Na4Y3UTe8 (space group R-3m, rhombohedral) by r²SCAN+rVV10 shifted to the HSE06 gap → calculated onset above band gap 0.03 eV, onset of direct absorption at 10 per μm 3.52 eV, direct absorption at 589 nm 3.1 per μm, efficiency of an ideal solar cell 0.5 μm thick by direct absorption 29.3 %
In9Ga2Bi (space group P4/mmm, tetragonal) by DFT (r2SCAN) → colour CIELAB (L*) 95, colour CIELAB (a*) 0.00, colour CIELAB (b*) 0.00, colour CIELAB (C*) 0.00
AsOF (space group Cc) by r²SCAN+rVV10 shifted to the HSE06 gap → onset of direct absorption at 1 per μm 5.57 eV, calculated onset above band gap 0.05 eV, onset of direct absorption at 10 per μm 5.82 eV, direct absorption at 589 nm 0.00 per μm, efficiency of an ideal solar cell 0.5 μm thick by direct absorption 0.0 %
LaNi2Cu4 (space group I4/mmm, tetragonal) by DFT (r2SCAN) → wavelength (dip in reflectance) 480 nm, reflectance (dip in reflectance) 48 %